SiO2(101) surface (α-cristobalite) bearing 4.9 OH/nm² as single silanols, reaction O-Mn(EtCp)* + H2O + H2O → O-Mn(OH)* + EtCpH + H2O (co-reactant's ligand exchange; following O-H* + Mn(EtCp)2 → O-Mn(EtCp)* + EtCpH; the grafted Mn is bonded to one O and one OH of the surface), cell cross-section 1.63 nm² parallel to the surface by RPBE//r2SCAN+rVV10 (remark: r2SCAN+rVV10 missed its lab check on barriers) -> activation barrier relative to the adsorbed state 0.98 eV, transition state energy with respect to the isolated reactants 0.26 eV, reverse activation barrier measured from the adsorbed final state 0.88 eV, energetic span δE, max(Ej − Ei) with state j after state i, desorption included 0.98 eV
bare p(2×2)-reconstructed Si0.5Ge0.5(100) with buckled dimers, etch step CHF3(g) → CHF2 (on 1 Ge) + F (on 1 Si) (CHF3 breaking its C-F bond), computational cell spanning 1.22 nm² in the surface plane by r2SCAN+rVV10 (remark: not checked against measurements; one random arrangement of the alloy) -> activation barrier relative to the adsorbed reactants 0.53 eV, barrier height relative to the separated reactants 0.27 eV, Ea,rev 2.48 eV, effective barrier (largest energy rise from an earlier to a later state along the pathway) 0.53 eV
Si(111), with one Br on each top Si atom, etch step (*Si)3SiBr + MeOH(g) → (*Si)3Si(OCH3) + HBr(g) (MeOH replacing Br), 1.15 nm² cell by r2SCAN+rVV10 (remark: this method missed its lab check on barriers) -> activation barrier relative to the adsorbed reactants 2.61 eV, barrier height relative to the separated reactants 2.36 eV, E(TS) − E(adsorbed products) 2.50 eV, maximum energy increase from any state to any later state along the reaction path, counting desorption 2.61 eV
(100)-oriented germanium (2×1 surface, 1 OH + 1 H on each dimer, all OH on one side of the dimer row), etch step (*Ge)2(*GeH)Ge(OH) + HCl(g) → (*Ge)2GeCl(OH) + *GeH2 (HCl breaking the Ge-Ge dimer bond), at the Ge initially bonded to O at 1.80 Å and to Ge at 2.44, 2.45 and 2.51 Å, breaking its 2.51 Å bond, 1.28 nm² cell by rev-vdW-DF2//r2SCAN+rVV10 (remark: r2SCAN+rVV10 missed its lab check on barriers; a higher saddle may lie on the way; a lower path may exist; a proton is already shared or passed in the adsorbed state) -> activation barrier relative to the adsorbed reactants 1.56 eV